ordered Sn0.3Si0.7 in I-4m2, +3% [110] uniaxial strain
functional: HSE06
atomic volume: 24.3 Å^3/atom

ScIn2AlN4 in I-4
functional: PBEsol
lattice parameter a: 4.777 Å
lattice constant c: 9.602 Å
density ρ: 5.420 g/cm^3
average nearest-neighbor distance: 1.992 Å